Calculated properties

The reaction C (second layer) + Ge (top layer) → C (top layer) + Ge (second layer) (direct exchange between the top two layers; the two bonded atoms swap places directly, with no adatom or vacancy to help) on H-covered Ge(001)-2×1 (2.56 nm² cell) was studied in RPBE//r2SCAN+rVV10 (remark: not checked against measurements; a structure isn't fully relaxed; the path was followed in a higher electronic state), where its ΔE‡ (largest minimum-to-saddle-point energy rise) equals 2.72 eV and its reverse activation barrier, largest minimum-to-saddle rise equals 3.59 eV. The reaction O-H* + InMe2(dmp) → O-InMe(dmp)* + CH4 (first ligand exchange; dmp = 3-dimethylaminopropyl) on amorphous InGaZnO₄ with 6.9 × 10¹⁴ OH groups/cm² (cell area 1.16 nm²) was studied in RPBE//r2SCAN+rVV10 (remark: r2SCAN+rVV10 missed its lab check on barriers; one patch of a glass that a learned potential made), where its ΔE‡ relative to the adsorbed reactants equals 0.51 eV, its energy of the transition state with respect to the infinitely separated reactants equals 0.79 eV, its reverse activation barrier E_a,r with respect to the adsorbed products equals 1.78 eV and its largest energy rise from any state to any later state along the reaction coordinate, including product desorption equals 0.79 eV. Within RPBE//r2SCAN+rVV10, the reaction O-Ta(NtBu)(NEt2)2* + H2O → O-Ta(NtBu)(NEt2)(OH)* + HNEt2 (co-reactant's ligand exchange; following O-H* + Ta(NtBu)(NEt2)3 → O-Ta(NtBu)(NEt2)2* + HNEt2; the grafted Ta is bonded to two O of the surface) on hydroxylated monoclinic HfO2(-111), with 2.3 terminal OH and 2.3 bridging OH per nm² (1.31 nm² cell) (remark: r2SCAN+rVV10 missed its lab check on barriers; a higher saddle may lie on the way; the barrier may be largely the molecule's release from another site) is found to have an activation energy with respect to the adsorbed reactant of 0.74 eV, a TS energy vs. separated reactants of 0.25 eV and a backward barrier from an intermediate of 1.03 eV. Within HSE06-D3(BJ)//r2SCAN+rVV10, the reaction AsCl3(g) → AsCl2* + Cl* (dissociative adsorption) at the two atoms of one dimer (bare Ge and bare Ge) on H/Ge(001)-(2×1), H-covered everywhere but the reaction site (2.56 nm² supercell) (remark: r2SCAN+rVV10 missed its lab check on barriers; a barrierless path may exist) is found to have an activation energy with respect to the adsorbed reactant of 0.09 eV, a TS energy vs. separated reactants of -0.67 eV, an activation energy for the back reaction of 2.05 eV and an overall reaction barrier, maximum energy rise from any state to a subsequent state of 0.09 eV. Within rev-vdW-DF2//r2SCAN+rVV10, the reaction SiHCl* → SiH* + Cl* (decomposition of an adsorbed fragment; the group's Cl moves to a surface Ge atom that is two bonds from its site) bridging the two atoms of one dimer (Ge and Ge) on otherwise clean Si(001)-(2×1) surface whose top layer is Ge (cell area 2.36 nm²) (remark: r2SCAN+rVV10 missed its lab check on barriers; other bonds change too) is found to have an energy barrier of 0.97 eV and a backward energy barrier of 0.56 eV. Within rev-vdW-DF2//r2SCAN+rVV10, the reaction H2O(g) + C2H5* → OH* + C2H6(g) (exchange with a surface group; the molecule's H atom bonds to the surface group's C atom, and the rest of the molecule stays on the surface) at a surface In atom on InN(0001) with H background coverage around the reaction site (H on 3 of every 4 surface atoms, including a neighbouring In, 1.30 nm² slab cell) (remark: not checked against measurements) is found to have an activation energy with respect to the adsorbed reactant of 0.83 eV, a TS energy vs. separated reactants of -0.12 eV and an E_b,rev referenced to the adsorbed products of 0.91 eV. The reaction NH3(g) + Cl* → NH2* + HCl(g) (exchange with a surface group; the molecule's H atom bonds to the surface group's Cl atom, and the rest of the molecule stays on the surface) at a surface Ga atom on otherwise bare GaN(101̄0) (H on an adjacent N, 1.32 nm² surface cell) was studied in RPBE//r2SCAN+rVV10 (remark: not checked against measurements; a higher saddle may lie on the way; the barrier may be largely the molecule's release from another site), where its activation energy with respect to the adsorbed reactant equals 2.57 eV, its TS energy vs. separated reactants equals 1.35 eV, its E_b,rev referenced to the adsorbed products equals 0.08 eV and its overall barrier height, largest energy difference between any state and a later, higher one, counting desorption equals 2.65 eV. Within ωB97M-V//r2SCAN+rVV10, the ligand transfer O* + TaF5 → O-TaF4* + F*, which hands F to a top Zn atom (originally bonded to 3 O) on bare wurtzite ZnO(10-10) (1.34 nm² cell) (remark: not checked against measurements; a higher saddle may lie on the way; the saddle may be that of another motion) is found to have a reaction barrier with respect to the adsorbed reactant of 1.02 eV, an E_TS relative to the separated reactants of -2.23 eV and an energy barrier for the back reaction of -0.01 eV. Within r2SCAN+rVV10, the ligand transfer F* + Zn(CH3)2 → CH3* + ZnF(CH3), which hands CH3 to a top Zr atom (originally bonded to 6 F) on beta-ZrF₄ (1̄11) (1.80 nm² supercell) (remark: this method missed its lab check on barriers) is found to have a reaction barrier with respect to the adsorbed reactant of 0.63 eV, an E_TS relative to the separated reactants of 0.09 eV, a reverse barrier height referenced to the adsorbed products of 0.05 eV and a maximum energy climb along the path through desorption, from any state to a later one of 1.87 eV. Within RPBE//r2SCAN+rVV10, the etch step (*O)3Si(CH3) + HF(g) + NH3(g) → (*O)3SiF + CH4(g) + NH3(g) (HF replacing CH3, with NH3 as the proton's relay) on low-cristobalite SiO₂(101) with 4.9 Si–CH₃ per square nanometre (cell area 1.63 nm²) (remark: r2SCAN+rVV10 missed its lab check on barriers) is found to have a reaction barrier measured from the adsorbed initial state of 1.76 eV, an E_TS (relative to separated reactants) of 1.48 eV and a reverse activation barrier with respect to the adsorbed final state of 2.85 eV. The reaction N-H* + N-Ga(NH2)2* → (N)2Ga(NH2)* + NH3 (condensation; following N-H* + GaMe3 → N-GaMe2* + CH4 and then N-GaMe2* + NH3 → N-GaMe(NH2)* + CH4 and then N-GaMe(NH2)* + NH3 → N-Ga(NH2)2* + CH4; the grafted Ga is bonded to one N and one NH2 of the surface) on β-Si3N4(0001) with 6.0 NH2 and 6.0 NH per nm² (1.50 nm² cell) was studied in r2SCAN+rVV10 (remark: not checked against measurements; a higher saddle may lie on the way; the saddle covers only part of the step), where its energy barrier equals 0.69 eV and its reverse activation barrier E_a,r with respect to the adsorbed products equals 0.55 eV. The reaction H(g) + NH2* → NH* + H2(g) (abstraction by a radical) at a surface C atom on diamond (110) face with all other surface sites capped by H atoms (H on an adjacent C, 1.07 nm² surface cell) was studied in HSE06-D3(BJ)//r2SCAN+rVV10 with a CCSD(T) cluster correction (remark: r2SCAN+rVV10 missed its lab check on barriers), where its activation energy with respect to the adsorbed reactant equals 0.32 eV, its TS energy vs. separated reactants equals 0.33 eV, its E_b,rev referenced to the adsorbed products equals 0.75 eV and its overall barrier height, largest energy difference between any state and a later, higher one, counting desorption equals 0.33 eV.